Calculated properties

crystal; system; method; remark; core-level Ga 2p3/2 binding energy (from the vacuum level of the adsorbate-free surface, calibrated to one measured line) [eV]
GaN(10-10), with one F on each top Ga and one H on each top N; "surface Ga atom (bonded to 3 N, and to Cl of the adsorbate; 1.6 Å below the adsorbate-free surface's top heavy atom) beside reacted HfCl4 (turned into Cl4FHf (with F from the slab, on F and Ga)), surface coverage 1.01 nm⁻²"; HSE06 ΔSCF on r2SCAN+rVV10 geometries; "its lab check passed, but had no case like this; its calibration, in a metal, may not carry over; other products may be lower"; 1124.25
hydroxylated (010) face of beta-Ga2O3 bearing 5.8 terminal and 5.8 bridging OH groups per square nanometer; "Ga atom (in C4H10Ga; bonded to 2 C, and to 2 O of the surface) of the adsorbed product of the step O-H* + GaEt3 → O-GaEt2* + C2H6, surface coverage 0.73 nm⁻²"; PBEsol ΔSCF on r2SCAN+rVV10 geometries; "its lab check passed, but had no case like this; its calibration, in a metal, may not carry over; the product may have lower forms"; 1121.82